A (0001) slab of Hf4N3P2 (space group R-3m) was studied in DFT (r2SCAN), where its work function equals 5.17 eV.
The (111) surface of ScWRu2 (space group Fm-3m) was studied in DFT (r2SCAN), where its work function equals 3.26 eV.
The (001) surface of Ta2Te (space group P4/nmm) was studied in r²SCAN+rVV10, where its work function equals 3.79 eV.
A (210) slab of Co2Mg3 (space group P4132) was studied in DFT (r2SCAN), where its work function equals 3.43 eV.
Within DFT (r2SCAN), a (11-20) slab of AgPt7Y6 (space group R-3) is found to have a work function of 3.52 eV.
The (101) surface of CsPd2Rh2O8 (space group C2/m) was studied in DFT (r2SCAN), where its work function equals 4.56 eV.
Within DFT (r2SCAN), the (131) surface of PdAl3 (space group Cmcm) is found to have a work function of 4.35 eV.
A (30-31) slab of BaPt5 (space group P6/mmm) was studied in DFT (r2SCAN), where its work function equals 4.19 eV.
Within DFT (r2SCAN), the (001) surface of V3B7 (space group C2/m) is found to have a work function of 6.51 eV.
Within r²SCAN+rVV10, a (11-20) slab of Bi3Zr5 (space group P63/mcm) is found to have a work function of 4.17 eV.
Within DFT (r2SCAN), a (151) slab of Co4Fe5Ge (space group Cmmm) is found to have a work function of 4.82 eV.
A (131) slab of GaIr4Sc5 (space group Cmmm) was studied in DFT (r2SCAN), where its work function equals 3.68 eV.
Within DFT (r2SCAN), a (01-15) slab of Hf2N2Th (space group R-3m) is found to have a work function of 3.04 eV.
A (10-14) slab of C3CrTi2 (space group P63/mmc) was studied in DFT (r2SCAN), where its work function equals 4.21 eV.
A (111) slab of Ag4Au9 (space group Fm-3m) was studied in DFT (r2SCAN), where its work function equals 4.86 eV.
A (11-22) slab of Al3CuY2 (space group P63/mmc) was studied in DFT (r2SCAN), where its work function equals 3.51 eV.
Within DFT (r2SCAN), a (120) slab of Ni2YZr (space group Pmn21) (non-spin-polarized) is found to have a work function of 3.61 eV.
Within DFT (r2SCAN), a (001) slab of LaNiZn (space group C2/m) (non-spin-polarized) is found to have a work function of 2.53 eV.
Within r²SCAN+rVV10, a (10-2) slab of PtRhSbTe3 (space group P21) is found to have a work function of 4.80 eV.
The (01-12) surface of Sc2Co3Ga (space group P-3m1) was studied in DFT (r2SCAN), where its work function equals 3.97 eV.
Within r²SCAN+rVV10, a (010) slab of AlInPd3Pt (space group Pmn21) is found to have a work function of 4.43 eV.
Within DFT (r2SCAN), the (100) surface of MnTi2O4 (space group Fd-3m) is found to have a work function of 3.46 eV.
Within DFT (r2SCAN), the (0001) surface of Bi2Cu4Sc3O6 (space group P-3m1) is found to have a work function of 4.21 eV.
Within DFT (LDA), a (121) slab of Si4Y5 (space group Pnma) is found to have a work function of 2.80 eV.
Within r²SCAN+rVV10, a (001) slab of K2Te4Ti3 (space group C2/m) is found to have a work function of 2.88 eV.
Within r²SCAN+rVV10, a (001) slab of AlBa4Cu4Mn (space group P21/m) is found to have a work function of 2.73 eV.
A (111) slab of Ge2Sc (space group Cmcm) was studied in DFT (LDA), where its work function equals 4.30 eV.
A (114) slab of Ac3Cu4Si4 (space group Immm) was studied in DFT (r2SCAN), where its work function equals 3.32 eV.
A (001) slab of RhSe2Ta6 (space group I4/mmm) was studied in rev-vdW-DF2, where its work function equals 4.02 eV.
A (011) slab of Au8Ba3Pt7 (space group Cmmm) was studied in DFT (r2SCAN), where its work function equals 4.23 eV.
A (121) slab of O4Pd2Tl (space group I41/a) was studied in DFT (r2SCAN), where its work function equals 5.53 eV.
Within DFT (r2SCAN), a (010) slab of Ca2GaSi3 (space group Imm2) is found to have a work function of 3.31 eV.